Computed values

compound	symmetry	case	theory	remark	result
hydrogenated amorphous silicon carbon nitride (SiCN:H) with 39 at.% H (model composition Si36N22C28H54)	-	one He atom	transition-state theory on r2SCAN on r2SCAN+rVV10 geometries	not checked against measurements; the glass is a bond-switching model; uncertain by an order of magnitude or more; a real film may be far more permeable	log10 of the permeability coefficient in mol/(m·s·Pa) at infinite dilution and 25 °C, median over 5 simulation cells -15.9; log10 of the permeability coefficient in mol/(m·s·Pa) at infinite dilution and 200 °C, median over 5 simulation cells -14.8; log10 of the permeability coefficient in mol/(m·s·Pa) at infinite dilution and 400 °C, median over 5 simulation cells -14.2
a bilayer of WSSe (Se-W-S from the bottom) on MoSSe (S-Mo-Se from the bottom) in AbA BaB stacking	-	sites lettered from the bottom, anions in capitals, strained to a common lattice	HSE06 on r2SCAN+rVV10 geometries	not checked against measurements	calculated energy band gap 1.76 eV
BH2OC(CH3)(CHC(CH3)(O)) adsorbed on the Ru(0001) surface	-	-	optB88-vdW//rev-vdW-DF2	the same calculation in rev-vdW-DF2 missed its lab check	energy of adsorption (negative = exothermic) -2.51 eV; formation energy relative to BH3(g), H2O(g), CH4(g) and H2(g) 0.97 eV
orthorhombic Ta3N5	Cmcm	lanthanum-for-tantalum substitution (LaTa), occupying 8f with 6 N neighbours at an average 2.09 Å	r2SCAN with HSE06 band edges	-	ZPL for capture of a valence-band hole (initial charge state +3) 1.15 eV; reorganisation energy λ for hole capture by a centre of charge +3 0.95 eV; average phonon energy for hole capture in charge state +3 85 meV; classical energy barrier for hole capture by multiphonon emission at charge +3 0.01 eV
bare Cu(111) versus amorphous SiO2 with 4.1 OH per nm²	-	initial uptake of HfCl4 after the inhibitor 1,2,4-triazole (100 Pa; a layer with a one-molecule gap in each cell wherever it stays), precursor at 10 Pa	transition-state theory on optB88-vdW//r2SCAN+rVV10 (no better than guessing on published processes)	r2SCAN+rVV10 missed its lab check on sticking probabilities; first steps on ideal surfaces, not a film's selectivity; one patch of a glass that a learned potential made; the limits are for a further step that takes 1 s or no time; the slab has a lower form; this approach missed its lab check on selectivity; uptake on Cu(111) may be too high	lower bound on log10 of the ratio of uptake rates, Cu(111) to SiO2, at 250 °C -1.6; upper limit of the common logarithm of the uptake rate on Cu(111) divided by that on SiO2, 250 °C 0.0
baddeleyite-type HfO2	-	phosphorus-for-hafnium substitution (PHf), overall spin moment 0 μB when the defect charge is +1, 1 μB when it is 0, metastable arrangement when it is 0	DFT-HSE06	one charge is never the lowest (negative U); the host also self-traps holes; such values missed their lab check	free-to-bound emission linewidth at 0 K (hole capture in charge state 0) 0.54 eV
a shorted capacitor of polar (Pca21) Hf0.5Zr0.5O2 (001) between Co-ended CoSi2(001) electrodes	-	8 cation planes thick, ordered alloy, fluorite-type CoSi2 strained to fit the film, abrupt single-domain model, polarization counted from cubic fluorite, polarized from bottom to top, with one O moved from the film's outermost layer into the electrode at the top interface, one per 53 Å², neutral cell	r2SCAN+rVV10	not checked against measurements; the electrode is strained by up to 5.1%	relaxed vacancy–Zr nearest-neighbor distance 2.12 Å; relaxed vacancy–O nearest-neighbor distance 2.40 Å; relaxed vacancy–Hf nearest-neighbor distance 1.94 Å; relaxed vacancy–Co nearest-neighbor distance 1.61 Å; distance from the moved O to the nearest Si (after relaxation) 1.69 Å; distance from the moved O to the nearest Co (after relaxation) 1.85 Å
solid Cu(C7H11N2)2 (C7H11N2 has SMILES CC([NH-])=CC1=NCCC1)	-	molecular crystal in the P-1 structure, primitive cell of 2 formula units	rev-vdW-DF2	-	average Cu–N bond length 1.966 Å; shortest intermolecular C···H distance 2.61 Å; shortest intermolecular N···H distance 2.62 Å; shortest H···H contact between neighboring molecules 2.18 Å; shortest intermolecular Cu···C distance 3.69 Å
tetragonal WSi2	I4/mmm	titanium-for-silicon substitution (TiSi), chemical potentials bounded by the elemental phases or spontaneous vacancy formation, competing compounds not considered	RPBE on r2SCAN geometries	not checked against measurements; may not be converged with the cell's size	solution energy of Ti under W-rich conditions, relative to bulk Ti 0.46 eV; solution energy of Ti under Si-rich conditions, relative to bulk Ti 0.91 eV
gas-phase dissociative ionization e⁻ + Sn(OtBu)2 → Sn(OtBu) + OtBu⁺ (rearranged) + 2 e⁻	-	-	ωB97M-V//ωB97X-D3(BJ)	not checked against measurements	thermochemical reaction threshold ΔE(0 K) 9.39 eV
Si	-	substitutional manganese impurity (MnSi), charge 0, spin 3/2, about C3v symmetry, nucleus: Mn with 4 Si at 2.42 to 2.48 Å, part of the defect and with the most spin	DD-PBE0 on HSE06 geometries	transition-metal guests' couplings missed their lab check; may be spin-contaminated; the orbital term is left out, and may be large	isotropic ⁵⁵Mn HFC a_iso -35.2 MHz; axial hyperfine constant b(⁵⁵Mn) (A∥ = A_iso + 2b) 14.8 MHz
HBr on the unhydroxylated, clean rutile TiO2(110) slab	-	coverage 0.87 per nm², reacted: split into Br (on Ti) and H (on O), 1 Br-H bond opened	HSE06-D3//r2SCAN+rVV10	not checked against measurements; depends on the slab's thickness	reactive chemisorption energy, gas-phase reference (negative = exothermic) -1.72 eV
reaction H2O + SiF3(OGe(OH)3) → SiF3(OH) + Ge(OH)4 in aqueous solution	-	1 M in pure H2O, no dissociation, no explicit solvent waters	ωB97M-V/SMD//B3LYP-D4	checked against only a few measurements	reaction Gibbs energy ΔrG at 25 °C -3.4 kJ/mol; ΔrE (electronic) 14.2 kJ/mol
solid W(C4H6)3 (C4H6 has SMILES C=CC=C)	-	molecular crystal (hypothetical), prototype: Mo analogue, space group: P63/m, f.u. per primitive cell: 2, disorder: approximated by an ordered model	rev-vdW-DF2	this method missed its lab check on differences between like compounds	zero-point energy difference (gas − solid) -1.9 kJ/mol
RuSi	Pm-3m	W on Ru's site	DFT-r2SCAN	-	Ω_rel (supercell size: 216 sites) 2.4 Å³; nearest defect atom–Si distance 2.52 Å; net atomic charge of the W defect atom from Bader analysis -0.06 e
the gas-phase dissociative ionization e⁻ + NHEt → NEt + H⁺ + 2 e⁻	-	parent molecule: ethylaminyl radical	B2GP-PLYP-D3(BJ)//ωB97X-D3(BJ)	not checked against measurements	thermochemical reaction threshold ΔE(0 K) 17.14 eV
isolated neutral Ca–Se atom pair	-	lowest-energy spin-unrestricted solution found	scalar-relativistic MP2	unlike r2SCAN's	net number of unpaired electrons at 1.2 Å 0.00
homogeneous gas-phase silylation step NiCl2 + SiH4 → Ni(SiH3)Cl + HCl	-	-	ωB97X-D3(BJ)	-	r(Ni–Si) for the bond formed in the first product 2.32 Å; first-product Mayer bond order for the newly created Ni–Si bond 0.97; Hirshfeld charge of Ni in the first product 0.34 e; length of the newly formed H–Cl bond in the second product 1.28 Å; Mayer bond order (MBO) of the newly formed H–Cl bond in the second product 0.99
gas-phase reaction BiMe2(NHMe) → BiMe2 + NHMe	-	-	a collision-limit estimate on ωB97M-V//PBE0-D3(BJ)	not checked against measurements	log10(k∞,max/s⁻¹) at 200 °C -3.4; log10(k∞,max/s⁻¹) at 300 °C 0.4; log10(k∞,max/s⁻¹) at 400 °C 3.1
gas-phase dissociative electron attachment e⁻ + Si(allyl)(OMe)3 → Si(allyl)(OMe)2 + OCH3⁻	-	-	r2SCAN-D4//ωB97X-D3(BJ)	not checked against measurements	thermochemical reaction threshold ΔE(0 K) 3.28 eV
Cl substituting for Si at the Σ11 (113)[1-10] symmetric tilt grain boundary in fluorite CoSi2	-	1.07 solute atoms per nm²	PBEsol + Landauer transport	the same calculation in r2SCAN missed its lab check on pure metals' clean boundaries; may not be converged	solute-induced increase in specific grain boundary resistance 0.13 fΩ m²; RA product 2.00 fΩ m²; R̄ 61.9 %; conductance per area from the Landauer formula 0.3092 ×10¹⁵ S/m²
the reaction SiBrCl3* → SiBrCl2* + Cl* on Sc/Si-terminated ScSi(010) (axes c < a < b)	-	-	harmonic transition-state theory on RPBE//rev-vdW-DF2	the program warned about an electronic state; it probably has a faster way to split; no saddle, as the path falls straight to the products; a reactant or product has no intact minimum	log10 of the reverse rate coefficient in s⁻¹ per surface site at 300 °C, for unit coverages of the reacting species -16.8
Σ99 (557)[1-10] symmetric tilt grain boundary in fcc Cu	-	-	DFT-r2SCAN	a lower structure may exist; may depend on the cell's size	d_min(Cu-Cu) 2.36 Å
antipolar orthorhombic (Pbca) HfO2 with V on 12.5% of the cation sites and compensating vacancies on 3.12% of the cation sites	-	stress-free, one quasi-random Hf27V4O64 cell	HSE06 on r2SCAN+rVV10 geometries	not checked against measurements	relative energy with respect to the ferroelectric Pca2_1 phase 55.1 meV per formula unit